Calculated properties

## hydroxylated monoclinic HfO2(-111), with 2.3 terminal OH and 2.3 bridging OH per nm², surface Hf atom (bonded to 6 O, and to O of the adsorbate; 1.6 Å below the adsorbate-free surface's top heavy atom) beside the adsorbed product of the step O-Zr(C5H5)(NMe2)2* + H2O → O-Zr(C5H5)(NMe2)(OH)* + HNMe2 (earlier: ZrCp(NMe2)3 binds at O-H and loses NMe2 as HNMe2), coverage 0.76 per nm²
HSE06 ΔSCF on r2SCAN+rVV10 geometries results
remark: its lab check passed, but had no case like this; the product may have lower forms; less sure for a transition metal in a compound
Hf 4f7/2 relative binding energy (substrate line set to zero): 0.17 eV

## Ga on As's site near the interface of pseudomorphic In0.5Ga0.5As on InP(001), 1.0 Å into the In0.5Ga0.5As from interface 1, at a site bonded to 1 Ga + 3 In
TASK results
remark: one site in one model; shallow levels aren't counted
stable charge state q at E_F = E_V (In0.5Ga0.5As): 0.00 e
most stable defect charge when the Fermi energy is at the bottom of the In0.5Ga0.5As conduction band: -2 e